Computed values

PBE+D3(BJ) predicts that the zirconium tin sulfide ZrSnS4 (P-3m1, No. 164) has a shear modulus (VRH average) of 25.35 GPa, a Hill-averaged Young's modulus of 62.19 GPa, an elastic tensor component C11 of 132.8 GPa, an elastic tensor component C12 of 30.42 GPa and an elastic tensor component C13 of 10.81 GPa.
SevenNet-l3i5 (machine-learned potential) gives the scandium gallium aluminum oxide ScGaAl2O6 (R3, No. 146) (ordered R3 structure with 50% unlike-atom pairs) a shear modulus (VRH average) of 96.87 GPa, a Hill-averaged Young's modulus of 250.4 GPa, an elastic tensor component C11 of 359.6 GPa, an elastic tensor component C12 of 159.7 GPa, an elastic tensor component C13 of 113.2 GPa and an elastic tensor component C33 of 327.3 GPa.